RhAgPtAl5 [P3m1] by MACE-MPA-0 (machine-learned potential) => energy of formation -0.5 eV per atom
Rb2SrF2I2 [I4/mmm] by SevenNet-0 (machine-learned potential) => energy of formation -2.5 eV per atom
Mg2TaO3 [P-3m1] by DFT-PBEsol => energy of formation -2.4 eV per atom
Fe3RhSi4 [R3] by DFT (LDA) (remark: doubtful: it includes the strain energy of another functional's geometry) => energy of formation -0.7 eV per atom
Mn5Pd [P-62m] by optB88-vdW => energy of formation 0.1 eV per atom
Ni8AgIn3 [P-6m2] by PET-OMat-S (machine-learned potential) => energy of formation 0.1 eV per atom
Ni2Se3S [C2/m], C2/m order with 29% unlike pairs by r2SCAN+D3(BJ) => energy of formation -0.4 eV per atom
PdAu2In6 [C2/m], C2/m order by PET-OMat-S (machine-learned potential) => energy of formation -0.3 eV per atom
Zn4SeSTe2 [Ama2] by DFT (r2SCAN) => energy of formation -0.7 eV per atom
Mn4HgGaC2 [P-6m2] by MACE-MPA-0 (machine-learned potential) => energy of formation -0.1 eV per atom
CdHg3Zn4Se8 [P3m1] by SOGGA => energy of formation -0.4 eV per atom
MgCdCu3Sn [P63mc] by hybrid DFT (HSE06) => energy of formation -0.1 eV per atom